SrV2O6 [C2/m], Va_O, site 4i at 0.02 0 0.68 by r2SCAN with HSE06 band edges (remark: further charges may be stable; The perfect crystal gains by a distortion that a defect or a carrier set off in another calculation, so it is probably unstable at 0 K, and these numbers are for the undistorted form) -> ZPL position for hole capture by a center of charge +1 2.16 eV, reorganisation energy λ for hole capture by a centre of charge +1 0.70 eV, average phonon energy for hole capture in charge state +1 92 meV, crossing-point barrier for nonradiative multiphonon hole capture by the center in charge state +1 0.76 eV, peak photon energy emitted if hole capture by the +1 charge state is radiative 1.46 eV, 300 K emission peak width (FWHM) for capture of a VBM hole by the +1 charge state 0.62 eV
Rb2(OH)Br [P2_1/m], Vac_Rb, site 2e at 0.21 0.25 0.38 by r2SCAN+rVV10 with HSE06 band edges (remark: further charges may be stable) -> ZPL energy for electron capture by the 0 charge state 3.09 eV, Franck-Condon shift dFC for capture of an electron by a center of charge 0 1.12 eV, mean energy of the phonons coupled to electron capture by a center of charge 0 48 meV, lower bound on the HR factor for electron capture at charge 0 23.5, classical CC-diagram barrier to nonradiative electron trapping by a defect of charge 0 0.87 eV, free-to-bound emission peak (radiative electron capture, initial q = 0) 1.97 eV
Ca(OH)Cl [P63mc], O on Cl's site by DD-RSH-CAM (remark: further charges may be stable) -> (-1/0) charge transition level above the VBM 4.35 eV, (-1/0) charge transition level below the CBM 4.59 eV
A15 V3Sb [Pm-3n], (211) surface, ending in V over VSb by r2SCAN -> displacement of surface vanadium atoms away from the middle of the slab -0.33 angstrom
Ba3B6O11F2(001) surface [P2_1], top layer BaO, then BO by r2SCAN -> displacement of surface oxygen atoms away from the middle of the slab -0.17 angstrom, displacement of surface barium atoms away from the middle of the slab -0.20 angstrom
ZnIn2TeSe3 [P1], Al_Zn by HSE06 -> (0/+1) charge transition level above the VBM 1.64 eV, (0/+1) charge transition level below the CBM 0.02 eV
In3AlO6 [R-3], F_O, site 18f at 0.02 0.2 0.4 by HSE06 (remark: further charges may be stable) -> (0/+1) charge transition level above the VBM 3.31 eV, (0/+1) charge transition level below the CBM 0.03 eV
monoclinic ZrO2 [P21/c], Cl on O's site next to Y on Zr's site by PBE0 -> binding energy Eb (> 0 is attractive) for Cl_O^+1 + Y_Zr^-1 → (Cl_O-Y_Zr)^0 0.49 eV, binding energy Eb (> 0 is attractive) for Cl_O^0 + Y_Zr^-1 → (Cl_O-Y_Zr)^-1 0.41 eV
ZnIn2Se2S2 [P1], In_Zn by HSE06 -> (0/+1) charge transition level above the VBM 2.15 eV, (0/+1) charge transition level below the CBM 0.03 eV
Cs2Cr(SO4)2·6H2O(10-2) surface [P2_1/c], top layer 2 H, then O by r2SCAN+U -> local magnetic moment of the topmost Cr atoms 3.17 μB
α-Al2O3 [R-3c], Cl_O-F_O complex by r2SCAN -> metastable (+1/+2) charge transition level above the VBM 6.34 eV, metastable (0/+1) charge transition level above the VBM 5.72 eV, metastable (-1/0) charge transition level above the VBM 6.96 eV, metastable (-2/-1) charge transition level above the VBM 6.79 eV
Cu2MgSiTe3S(11-1) surface [Cm], top layer Cu, then Te, from the bulk band edges by r2SCAN+rVV10 -> EA 4.30 eV
DyPdBi [F-43m], interstitial H, in the growth that favours it most by r2SCAN with HSE06 band edges -> defect formation energy ΔHD,q (q = +1, EF = EV) 1.70 eV, defect formation energy ΔHD,q (q = 0, EF = EV) 1.53 eV, defect formation energy ΔHD,q (q = -1, EF = EV) 1.54 eV
Bi2(SeO3)2(SeO4) [C2/c] by r2SCAN -> calculated band gap 4.06 eV
gamma-BiB3O6, Si_B, site 4e at 0.32 0.66 0.79 by r2SCAN with HSE06 band edges -> ZPL position for hole capture by a center of charge 0 3.92 eV, reorganisation energy λ for hole capture by a centre of charge 0 1.17 eV, average phonon energy for hole capture in charge state 0 58 meV, lower bound on the electron–phonon coupling strength (Huang–Rhys S) for hole capture at defect charge 0 19.9, crossing-point barrier for nonradiative multiphonon hole capture by the center in charge state 0 1.63 eV, peak photon energy emitted if hole capture by the 0 charge state is radiative 2.75 eV
1T-Ta2CS2, neutral Vac_Ta, Ta-rich by r2SCAN+rVV10 -> formation energy before relaxation 6.27 eV, variation of the total magnetic moment 0.0 μB